Task: estimate the a mean-field microkinetic model on rev-vdW-DF2 (worse than guessing on published processes) result for thermal ALD of Al3Sc on Al/Sc-terminated Al3Sc(111) using ScI3 and then AlH(CH3)2 (doses: 10 Pa for 2 s then 100 Pa for 10 s, with 5 s purges) (remark: this model missed its lab check; saturation is unsure, as dense layers rebuild the surface; by-products leave only because the model's crowding weakens their binding; the cycles deposit an excess of the co-reactant's metal, with solid C favoured; the co-reactant alone keeps depositing its own metal; growth may be false, as a reactant would probably just condense).
Answer: net Al growth per cycle (200 °C) 670 atoms/nm², net Sc growth per cycle (200 °C) 0.030 atoms/nm², net Al growth per cycle (300 °C) 77000 atoms/nm² and net Sc growth per cycle (300 °C) 0.027 atoms/nm²

Q: What does a mean-field microkinetic model on r2SCAN+rVV10//rev-vdW-DF2 (worse than guessing on published processes) give for Al3Ta growth on the Al-terminated Al3Ta(110) surface by thermal ALD with sequential pulses of Ta(N(CH3)2)5 and then Al(CH3)3 (doses: 10 Pa for 2 s then 100 Pa for 10 s, with 5 s purges) (remark: this model missed its lab check; the model has no sink for the precursor's carbon, so any that stays limits growth; saturation is unsure, as dense layers rebuild the surface; no growth of Al3Ta, with solid AlN favoured; that may be false, as this functional puts deposition too far uphill; the co-reactant alone keeps depositing its own metal)?
A: The net Al growth per cycle (300 °C) is 0.76 atoms/nm² and the net Ta growth per cycle (300 °C) is 0.0059 atoms/nm².

Q: What does a mean-field microkinetic model on rev-vdW-DF2 (worse than guessing on published processes) give for thermal ALD of RhAl on Al/Rh-terminated RhAl(110) using RhCl3, Al(CH3)2Cl and H2 in sequence (doses: 10 Pa for 2 s then 100 Pa for 10 s then 100 Pa for 10 s, with 5 s purges) (remark: this model missed its lab check; growth from the precursor alone may be false; saturation is unsure, as dense layers rebuild the surface; unlimited, CVD-like growth from an endless supply of gas, off the film's composition; growth may be false, as a reactant would probably just condense)?
A: The net Al growth per cycle (300 °C) is 41 atoms/nm², the net Rh growth per cycle (300 °C) is 150 atoms/nm², the net Al growth per cycle (400 °C) is 520 atoms/nm² and the net Rh growth per cycle (400 °C) is 5000 atoms/nm².

Q: What does a mean-field microkinetic model on rev-vdW-DF2 (worse than guessing on published processes) give for thermal ALD of CuAl2 on Al-terminated θ-CuAl2(001) from [CuI]3, then Al(CH3)3 (doses: 10 Pa for 2 s then 100 Pa for 10 s, with 5 s purges) (remark: this model missed its lab check; growth from the precursor alone may be false; saturation is unsure, as dense layers rebuild the surface; unlimited, CVD-like growth from an endless supply of gas, off the film's composition, with solid C favoured; not yet steady)?
A: The net Al growth per cycle (300 °C) is 0.73 atoms/nm² and the net Cu growth per cycle (300 °C) is 1.8 atoms/nm².